First-principles data

| Crystal | Space group | Theory | Result |
|---|---|---|---|
| C₃₀H₃₀O₄ | P1̄ | HSE06 hybrid DFT | theoretical energy band gap 1.8 eV |
| InPd₂SrSi | P4/nmm | r2SCAN meta-GGA | mean Bader charge on strontium atoms 1.42 e; mean Bader charge on palladium atoms -0.93 e; mean Bader charge on indium atoms 0.14 e; mean Bader charge on silicon atoms 0.30 e |
| C₁₀H₁₁ClCuN₄O | P1̄ | r²SCAN+rVV10 | net magnetization 0.0 μB/atom |
| AgPdBa₂ | P4/mmm | r2SCAN meta-GGA | bulk resistivity times mean free path along the axis where the product is largest 21.8 ×10⁻¹⁶ Ω m² |